Within evGW0 from r2SCAN, rhombohedral LaBN$_{2}$ (space group R$\bar{3}$c) is found to have a least direct gap by evGW0 of 3.67 eV.